At the PBEsol on rescaled r²SCAN geometries level, cleavage through a sheet of Sc on Ir sites in the (111) plane of Ir (Fm-3m) (3.91 Sc per nm² or 1 per 4 primitive cells of the plane, neutral cell, cut between atomic planes 2.22 Å apart) (remark: not checked against measurements) shows a change in the rigid work of separation per Sc atom (from the pure crystal's) of 0.02 eV, a peak traction (in rigid separation, estimated at r2SCAN's peak opening) of 42.1 GPa and a relative change in the peak traction (from the pure crystal's, estimated at r2SCAN's peak opening) of -5.9 %.